Calculated properties

compound & symmetry & system & method & remark & result \\
\hline
Ni4 Y1 Zn8 & C2/m & neutral $\mathrm{N_{i}}$ center, 26-atom cell & optPBE-vdW & - & density of states within about 0.4 eV of the Fermi energy 0.436 states/eV per atom \\
F2 Nb1 S2 & P$\bar{1}$ & - & rVV10 & - & lowest ω$_{opt}$(Γ) (< 0 if imaginary) 115.4 1/cm \\
Ir2 U1 & Fd$\bar{3}$m & $\mathrm{Y_{U}}$ center, 1 in 8 & r²SCAN & - & density of states within about 0.4 eV of the Fermi energy 1.143 states/eV per atom; spin polarization ratio near the Fermi energy 31.90 %; largest on-site spin moment 2.121 Bohr magnetons \\
Sc9Ga3O2 & P-3m1 & neutral Ga vacancy (site 2 of 2), 28-atom cell & LDA & - & density of states within about 0.4 eV of the Fermi energy 0.963 states/eV per atom \\
Cl1 F2 K1 & R$\bar{3}$m & (11$\bar{2}$0)-oriented surface, 10.8 Å film & PBEsol & - & surface energy 0.16 J/m^2 \\
Ag1 As1 Li2 S4 & I$\bar{4}$2m & - & PBEsol & - & theoretical smallest valence-to-conduction band gap at the same k-point 1.592 eV \\
SrCa3Ge2 & Pmc21 & (110) surface, 8.5 Å film & r2SCAN+D3(BJ)-ATM & - & surface energy 0.89 J/m^2 \\
Cu1 Hf1 Pd1 Pt1 & I$\bar{4}$m2 & (1 0 0)-oriented surface, 7.9 Å film & HSE06 & doubtful: it includes the strain energy of another functional's geometry & surface energy 2.15 J/m^2 \\
Cu3 Ga2 Sc1 & P6$_3$/mmc & (10$\bar{1}$0)-oriented surface, 3.6 Å film & r²SCAN & - & work function Φ 4.26 eV \\
C2 Mo1 V1 & P$\bar{3}$m1 & (10$\bar{1}$0)-oriented surface, 9.9 Å film & HSE06 & - & work function Φ 4.67 eV \\
Li7 O6 Ta1 & R3 & $\mathrm{Pt_{Li}}$ center (site 1 of 3), 1 in 28 & HSE06 & doubtful: it includes the strain energy of another functional's geometry & ΔE$_{sub}$ 6.11 eV \\
defect stannite zinc gallium selenide & - & neutral $\mathrm{Ga_{i}}$ center, 35-atom cell, from the pure elements & r²SCAN & - & defect formation energy 2.81 eV \\
Ag4 Ge2 Hg1 S7 & Cc & $\mathrm{Ga_{Ge}}$ center (site 1 of 2), 1 in 4 & PBEsol & - & ΔE$_{sub}$ -0.23 eV \\
MgCu2Se2 & R-3m & (11-20) surface, 11.7 Å film & HSE06 & - & mean nearest-neighbour (NN) spacing 2.477 Å; film thickness (nucleus to nucleus) 10.37 Å; shortest nearest-neighbor distance 2.405 Å \\
Al1 Co2 Si2 & P$\bar{3}$m1 & $\mathrm{Sn_{Si}}$ center, 1 in 18 & r²SCAN & - & density of states within about 0.4 eV of the Fermi energy 0.329 states/eV per atom \\
WPtNi2 & I-4m2 & (100) surface, 7.3 Å film & PBEsol & - & theoretical energy gap 0.00 eV \\
Pb6 S3 Se1 Te2 & C2 & - & r²SCAN & - & alloy formation enthalpy from the Immm parent compounds Pb$_3$S$_2$Te and Pb$_3$Se$_2$Te 1.280 meV per atom \\
Co1 Ni1 Pt1 Si3 & Pm & - & PET-OMat-S (machine-learned potential) & - & formation energy from the elements -0.49 eV per atom \\
Sc4SeS3Te2 & Cm & - & HSE06 & - & theoretical energy gap 0.89 eV \\
Br5 Cl1 Cs2 Ir1 & I4mm & (1 0 0)-oriented surface, 14.7 Å film & r2SCAN+D3(BJ)-ATM & doubtful: it includes the strain energy of another functional's geometry & surface energy 0.18 J/m^2 \\
ordered Mg$_{0.5}$Zn$_{0.5}$Ge$_2$O$_5$ & C2 & - & r²SCAN & - & cell volume per atom 11.3 Å^3/atom \\
linzhiite (iron disilicide) & - & (1 1 0)-oriented surface, 5.7 Å film & r²SCAN & - & mean nearest-neighbour (NN) spacing 2.294 Å; film thickness (nucleus to nucleus) 4.049 Å; shortest nearest-neighbor distance 2.283 Å \\
Cs2NaBiCl6 & Fm-3m & neutral Bi interstitial, 30-atom cell, from the pure elements & SevenNet-l3i5 (machine-learned potential) & - & defect formation energy 2.17 eV \\
Ag1 Cu9 & Cmmm & neutral $\mathrm{Va_{Cu}}$ center (site 3 of 5), 50-atom cell, Cu-rich & LDA & doubtful: it includes the strain energy of another functional's geometry & defect formation energy 1.26 eV \\